Calculated properties

DFT-r2SCAN predicts that TiN [Fm-3m] (under a constant hydrostatic pressure of 8 GPa, in shear on (110) along [1-10], other stresses relaxed, stress and strain counted from the hydrostatic state) (remark: past the first instability in r2SCAN) has a shortest Ti-N distance (among the unstrained crystal's neighbours, at the highest stress) of 1.97 Å and a longest Ti-N distance (among the unstrained crystal's neighbours, at the highest stress) of 2.40 Å.